Calculated properties

DFT (PBEsol) gives the band of the Co-C stretch of C bonded to Co, O and three Rh (mixed with the skeletal bend at Rh bonded to C, O and 9 Rh; the lower in wavenumber of 2 such; one mode per cell) at the reacting site after the step CoCp(CO)2 → Co(C5H5)(CO)* + CO* on uncovered (111) face of rhodium (A_cell = 1.0 nm²) (remark: not checked against measurements; the product may have lower forms) an IR band intensity per simulation cell (electric field along the surface normal) of 2.0 km/mol.
HISS predicts that an N vacancy near the interface of pseudomorphic Al0.5Ga0.5N on GaN(0001) (3.6 Å into the GaN from interface 2, the N face, (000-1), of GaN against Al0.5Ga0.5N, at a site bonded to 4 Ga, Fermi level at the VBM of GaN, against N2 molecules) (remark: one site in one model; not checked against measurements) has an E_form(q = +3) of -0.69 eV, an E_form(q = +2) of 0.25 eV, an E_form(q = +1) of 1.11 eV, an E_form(q = 0) of 4.71 eV and an E_form(q = -1) of 8.37 eV.
PBE0-D3(BJ)//ωB97X-D3(BJ) predicts that the gas-phase oxygen transfer Cu(hfac) + N2O → CuO(hfac) + N2 (hfac: hexafluoroacetylacetonate) (remark: the same calculation in ωB97M-V missed its lab check on activation energies; spin-contaminated; part of the path wasn't followed, so the barrier may be higher; a far lower saddle may exist) has a ΔH‡ (298 K, singlet path, vs. separated reactants) of 85.1 kJ mol⁻¹.
harmonic transition-state theory on optB88-vdW//rev-vdW-DF2 gives the reaction Cu(P(CH3)3)(Cp)* → Cu(cyclo[CCHCHCHCH])(P(CH3)3)* + H* on Al/Cu-terminated θ-CuAl2(101) (remark: the same calculation in rev-vdW-DF2 missed its lab check on barriers; a bond is so stretched that an adsorbate may be little more than its pieces) a log10(k_1/s⁻¹), forward step, T = 200 °C of 1.0, a log10(k_1/s⁻¹), forward step, T = 300 °C of 3.1 and a log10(k_1/s⁻¹), forward step, T = 400 °C of 4.6.
HSE06 ΔSCF predicts that a Si atom (bonded to 3 O at 1.62 to 1.67 Å and 1 Si at 2.42 Å; 1.3 Å from the defect's centre; 1.1 Å into the amorphous SiO2 from the SiO2/Hf0.5Zr0.5O2 interface nearest the channel's lower face) at an O vacancy (charge 0; 2.3 Å into the amorphous SiO2 from the SiO2/Hf0.5Zr0.5O2 interface nearest the channel's lower face) in a stack of Hf0.5Zr0.5O2/SiO2 on Si(001) (remark: atoms' shifts narrowly missed their lab check; one small model of the interface; includes a wider rearrangement of the stack; the frozen core made Si's shifts 12% too large in test molecules) has a XPS binding-energy shift of Si 2p from the same atom's defect-free value of -1.11 eV.
optB86b-vdW on r²SCAN geometries gives dissolved Pt in Os in P63/mmc (remark: the same calculation in r2SCAN missed its lab check on differences between solutes) an equilibrium activation enthalpy of vacancy-assisted diffusion, with its most stable site as the zero of energy of 6.02 eV.
r²SCAN on r²SCAN+rVV10 geometries gives a C atom (in C5HF6O2; bonded to O and 2 C; one of 2 alike) of reacted hexafluoroacetylacetone (enol) (split into C5HF6O2 (on Zn) and H (on O)) on wurtzite ZnO(10-10) fluorinated to 11.9 F/nm² (0.75 nm⁻² coverage) (remark: the surface is metastable, as it has a lower form; other products may be lower) a Bader atomic charge q(C) in the electronic ground state of 0.83 e and a range of initial-state C 1s core-level shifts among like atoms (max − min) of 0.11 eV.
optB88-vdW//rev-vdW-DF2 predicts that SiH3SiHSiH3 adsorbed on Ni/Si-terminated NiSi(111) precovered with 1.3 iPr-amd per nm² (1.54 nm² cell, iPr-amd: N,N'-diisopropylacetamidinate) (remark: the same calculation in rev-vdW-DF2 missed its lab check on clean surfaces; an adsorbed state may be short-lived; the clean surface's cell may differ in width) has an adsorption energy relative to that on the clean surface (positive = destabilized) of 0.19 eV.
DFT (PBEsol) gives wz-GaN with a cation-site Gd concentration of 33.3% (film orientation (0001), biaxial strain -2%, one Ga32Gd16N48 SQS, switching path: uniform, via layered hexagonal) (remark: not checked against measurements) a polarisation switching barrier of 388.9 meV per formula unit and a relative energy of the reversed state (initial state = 0, dopants not redistributed) of 2.9 meV per formula unit.
r2SCAN meta-GGA predicts that an In atom (bonded to 6 O; 2.66 Å from the defect) at an O vacancy (charge 0; the missing O was bonded to 2 In and 2 Ga; nearest metals Ga at 1.5 Å, Ga at 1.7 Å, In at 2.5 Å, In at 2.7 Å and In at 3.6 Å) in a-InGaO (In:Ga = 3:1) (remark: not checked against measurements; a learned potential made the glass; with the core hole its sign may differ) has an initial-state contribution to the In 1s binding energy shift from the average over In atoms in the defect-free film of 0.03 eV and an initial-state In 1s core-level shift (CLS) from the same atom's binding energy in the pristine structure of 0.11 eV.
DFT-LDA gives zinc blende BeO with Zn on 25% of the cation sites (stress-free, one quasi-random Be36Zn12O48 cell) (remark: not checked against measurements) a unit-cell edge length a of 3.945 angstrom.
binary-encounter-Bethe (BEB) theory on G0W0 levels//ωB97X-D3(BJ) gives gaseous TaCl5(NH3) (name: amminepentachlorotantalum) (remark: not checked against measurements) a total electron impact ionisation cross-section at 12 eV of 0.477 Å², a total electron impact ionisation cross-section at 15 eV of 3.79 Å², a total electron impact ionisation cross-section at 20 eV of 9.93 Å², a total electron impact ionisation cross-section at 30 eV of 17.9 Å², a total electron impact ionisation cross-section at 50 eV of 24.0 Å² and a total electron impact ionisation cross-section at 70 eV of 25.0 Å².
optB86b-vdW predicts that a parallel bilayer of CdI2-type ZnBr2 on SnSe2 in AbC CaB stacking (sites lettered from the bottom, anions in capitals, strained to a common lattice) (remark: not checked against measurements) has a potential step (top vacuum minus bottom vacuum) of 64.6 mV.
RPBE at r²SCAN's lattice predicts that a C-on-P substitution paired with an O-on-P substitution in indium phosphide (charge 0, Cs symmetry, local vibrational mode: the highest of 6, mainly a stretch of In-C) (remark: the structure may be metastable in r2SCAN) has a harmonic vibrational frequency (64-site supercell, single k-point) of 560 cm-1.
PBEsol on HSE06 geometries predicts that Si on N's site next to Ti on Si's site in beta-Si3N4 in P63/m (charge +2, spin 3/2, on the N site with 3 Si at a mean 1.74 Å, about Cs symmetry, nucleus: Ti with 5 N at 2.34 to 2.75 Å and 3 Si at 2.56 to 2.66 Å, part of the defect and with the most spin) (remark: the ground state is unsure) has a spin density integrated over the atom's Voronoi cell of 2.062 electrons.
DFT (PBEsol) gives Sn diffusion along the Σ11 (113)[1-10] symmetric tilt grain boundary in fcc Ir (remark: the same calculation in r2SCAN missed its lab check) a segregation energy referenced to the solute's lowest-energy site in bulk Ir (negative values favor segregation) of -0.47 eV.
r²SCAN+rVV10 predicts that Zr(NEtMe)4 adsorbed on bare GaN(10-10) (non-dissociative adsorption, θ = 0.55 nm⁻²) (remark: partly dissociated, with a bond stretched by over 18%) has a distortion energy of the surface on adsorption of 0.91 eV, a distortion energy of the adsorbate, E_dist,ads of 3.09 eV, an interaction energy between the deformed adsorbate and the deformed surface of -8.69 eV and a ΔE_c,nl on adsorption (nonlocal dispersion term) of -1.22 eV.
rev-vdW-DF2 gives an ordered monolayer of the alcohol C4H10O (R-OH → RO* + H*, R = butyl, H* on a surface anion) on clean alpha-Al2O3 (1-102) (coverage 2.74 molecules nm⁻², 2 per surface cell) (remark: this kind of calculation missed its lab check; such changes were mostly too negative; protons moved, so the layer isn't quite the equation's product) a work function shift relative to the uncoated surface, from the vacuum potential step in the absence of band bending of -1.32 eV.
r²SCAN molecular dynamics predicts that the recoil ejection of Ge from the surface of Ge(100)-(2×1):Cl with one Cl per dimer Ge atom (kick along the outward normal to Ge, 4 Ge-Ge bonds to the surface, 3.28 Å below the highest atom, 1.28 nm² cell at 0 K, one trajectory at 10.42 eV recoil) has a backward pull on the Ge atom 9.99 fs into the trajectory of 4.22 eV/Å, a backward pull on the Ge atom 21.59 fs into the trajectory of 3.98 eV/Å, a backward pull on the Ge atom 34.85 fs into the trajectory of 2.45 eV/Å, a backward pull on the Ge atom 49.47 fs into the trajectory of 2.26 eV/Å, a backward pull on the Ge atom 65.48 fs into the trajectory of 1.00 eV/Å and a backward pull on the Ge atom 82.36 fs into the trajectory of 0.77 eV/Å.
r²SCAN+rVV10 predicts that SiMe3(NMe2) adsorbed on bare diamond(100), with symmetric dimers (2×1) (non-dissociative adsorption, θ = 0.99 nm⁻²) (remark: a lower magnetic state wasn't used; at best metastable, as a reacted form is lower in r2SCAN+rVV10) has a distortion energy of the surface on adsorption of 0.01 eV, a distortion energy of the adsorbate, E_dist,ads of 0.02 eV, an interaction energy between the deformed adsorbate and the deformed surface of -0.65 eV and a ΔE_c,nl on adsorption (nonlocal dispersion term) of -0.50 eV.
r²SCAN-D4 on a saddle from the learned potential OrbMol-v2 predicts that the gas-phase ligand exchange WOCl4 + Ga(CH3)3 → WO(CH3)Cl3 + Ga(CH3)2Cl (remark: not checked against measurements; DFT didn't confirm this saddle) has a TS electronic energy relative to the isolated reactants (singlet surface, step 1 of 2) of -18.3 kJ mol⁻¹.
r²SCAN on HSE06 geometries predicts that a Li-on-Zn substitution paired with interstitial F in IGZO in P2/m, no. 10 (Ga and Zn ordered in rows, charge -1, spin 1/2, about C1 symmetry, nucleus: O with 1 Ga at 1.86 Å and 2 Zn at 1.98 to 2.03 Å, 2.31 Å from the atom with the most spin) (remark: in a test radical the isotropic part was over 25% off the all-electron value) has a Fermi contact hyperfine coupling a_iso of ¹⁷O of -62.1 MHz and a uniaxial hyperfine constant b of the oxygen-17 nucleus (A∥ = a + 2b) of -38.9 MHz.
HSE06 hybrid DFT gives H_i near the o-Hf0.5Zr0.5O2(100)/a-SiO2 interface (6.2 Å inside o-Hf0.5Zr0.5O2 from interface #2, 1 O neighbours at charge +1, 1 Hf and 1 Zr neighbours at charge -1) (remark: one site in one model) a total spin magnetization in charge state -1 of 0.00 Bohr magnetons, a nearest-neighbour distance of the H atom (H–Zr), q = -1 of 1.942 angstrom and a partial charge of the hydrogen atom from intrinsic atomic orbitals, charge state -1 of -0.22 e.
r2SCAN meta-GGA predicts that a V_O defect in the vicinity of the interface between a-Al2O3 and the (11-20) surface of ZnO (interface 1, depth 1.7 Å into a-Al2O3, 3 aluminum neighbors) (remark: one site in one model; one charge is only metastable; the same calculation in HSE06 missed its lab check) has an E_t − E_v (+1/0), ZnO of 1.89 eV.